Q: What does LAK + Landauer transport give for Ta substituting for Cu at the Σ5 (310)[001] symmetric tilt grain boundary in θ-CuAl2 (solute coverage 1.1 atoms/nm²) (remark: the same calculation in r2SCAN missed its lab check on pure metals' clean boundaries; may include another fault beside the boundary; a lower, rearranged form isn't counted; may not be converged)?
A: The impurity-induced excess boundary resistance (resistance × area) is 0.287 fΩ m², the area-specific resistance is 0.811 fΩ m², the average probability of electron reflection is 42.4 % and the ballistic Landauer conductance per unit area is 0.5233 ×10¹⁵ S/m².